Simulation summary

Crystal; Space group; System; Theory; Magnetization M [μB/atom]
AuCo2; P6_3/mmc, No. 194; pressurized to 6 GPa; SCAN; 1.25
NaVSe2; R-3m; on the lattice of NaInSe2; DFT-LDA; 0.50
CoSnAs6O18; P1; -; PBE+U; 0.12
Co5Ir; Amm2, No. 38; pressurized to 1.5 GPa; GGA-PBE; 1.37
NiCo2Fe; Cmmm, No. 65; (001) biaxial strain, ε = -1.5%; r2SCAN meta-GGA; 1.78
AgFe5O8; Pmna; -; PBE+U; 0.36
In3CoLu2; P6_3/mmc, No. 194; AFM stacking of FM (0001) layers; GGA-PBEsol; 0.00
VGaAgO4; Imma, No. 74; -; PBE+U; 0.00
NbAlCr2Se6; R3, No. 146; (0001) biaxial strain, ε = +0.75%; revPBE; 0.40
MnTiSr2O6; Fm-3m, No. 225; -; mBJ; 0.30
LiAsCr4O8; Imm2, No. 44; -; r2SCAN meta-GGA; 0.00
RuMnLaSi2; I-4m2, No. 119; -1.5% [100] uniaxial strain; GGA-PBEsol; 0.51